fully passivated Si(100)-2×1 with one OH on each dimer atom along one side of the row and one H on each along the other, those unreacted Si-H bonds that were held in place (2 per cell) around the step O-H* + O-MoO2Cl* → (O)2MoO2* + HCl (earlier: MoO2Cl2 binds at O-H and loses Cl as HCl), 1.2 nm² supercell by finite-field PBEsol (remark: not checked against measurements; another conformer than in r2SCAN+rVV10; each bond is taken as a local mode) -> summed infrared intensity of their stretches (before the step, field normal to the surface) 15 km/mol
Si0.5Ge0.5(100)-(2×1), with one H on each dimer atom, those unreacted Ge-H bonds that were held in place (2 per cell) around the step Si-H* + MoO2Cl2 → Si-MoO2Cl* + HCl, 1.2 nm² cell by finite-field PBEsol (remark: not checked against measurements; one random arrangement of the alloy; the product may have lower forms; each bond is taken as a local mode) -> summed infrared intensity of their stretches (after the step, field normal to the surface) 22 km/mol
hydroxylated (-111)-oriented monoclinic HfO2 surface with 2.3 × 10¹⁴ terminal and 2.3 × 10¹⁴ bridging OH per cm², those unreacted O-H bonds that were held in place (3 per cell) around the step O-H* + O-HfCl3* → (O)2HfCl2* + HCl (earlier: HfCl4 binds at O-H and loses Cl as HCl), 1.3 nm² supercell by finite-field PBEsol (remark: not checked against measurements; each bond is taken as a local mode) -> summed infrared intensity of their stretches (before the step, field normal to the surface) 54 km/mol
α-cristobalite SiO2(101) with 4.9 single silanols per nm², those unreacted O-H bonds that were held in place (3 per cell) around the step O-HfBr3* + H2O → O-HfBr2(OH)* + HBr (earlier: HfBr4 binds at O-H and loses Br as HBr), 1.6 nm² cell by finite-field PBEsol (remark: not checked against measurements; each bond is taken as a local mode) -> summed infrared intensity of their stretches (before the step, field normal to the surface) 171 km/mol